We ran PBEsol + non-self-consistent spin-orbit coupling on rescaled r²SCAN geometries on a freestanding (100) thin film (t = 0.45 nm) of hafnium(III) nitride (space group Fm-3m) (2-atomic-layer film with current flowing along [011] at 300 K) (remark: not checked against measurements) and found that its Sharvin conductance per unit width with E<sub>F</sub> shifted by -0.2 eV is 7.21 G₀/nm, its Sharvin conductance per unit width with E<sub>F</sub> shifted by -0.1 eV is 7.64 G₀/nm, its Sharvin conductance per unit width with E<sub>F</sub> shifted by +0.1 eV is 7.29 G₀/nm and its Sharvin conductance per unit width with E<sub>F</sub> shifted by +0.2 eV is 7.11 G₀/nm.